DFT results

hybrid DFT (HSE06) gives HfGeO4 [P4/nbm] a calculated smallest direct gap of 5.899 eV.